compound	symmetry	case	method	remark	result
trigonal RbLiMoO4	P31c	-	DFT (PBEsol)	-	volume 17.9 Å³/atom
rhombohedral PuO	R-3m	uniaxial [1-100] strain of +2.4%, laterally clamped	hybrid DFT (HSE06)	doubtful: the cells may be in different spin or electronic states, so their differences needn't come from the stated change	calculated band gap 0.00 eV
cubic BaSrHf2O6	Fm-3m	-	hybrid DFT (HSE06)	doubtful	hole mass (harmonic mean over directions) 1.220 m_e
orthorhombic CsGaTe2	Ama2	-	DFT (r2SCAN)	-	mean electron mass 0.76 m_e
monoclinic Bi4SeSTe4	Pm	-	HSE06+D3	-	volume 32.5 Å³/atom
monoclinic PtNb2S6	C2/m	under biaxial strain of +2.4% in the (001) plane, other dimensions fixed	r2SCAN+D3(BJ)	-	mean distance to the nearest neighbour 2.405 Å; shortest distance from Nb to its first shell of neighbours 2.495 Å; longest distance from Nb to its first shell of neighbours 2.606 Å
NbPd3Ge2	P63/mmc	-	MACE-MPA-0 (machine-learned potential)	-	elastic constant C44 32.29 GPa; Poisson's ratio (Hill average) 0.415; longitudinal speed of sound in a polycrystal 4.448 km/s; transverse speed of sound in a polycrystal 1.693 km/s; elastic Debye temperature 230.4 K
cubic ZnTiF6	Fm-3m	-	hybrid DFT (HSE06)	-	lattice constant a 7.796 Å; density 3.186 g/cm³; mean distance to the nearest neighbour 1.887 Å; shortest distance from Zn to its first shell of neighbours 2.032 Å; longest distance from Zn to its first shell of neighbours 2.032 Å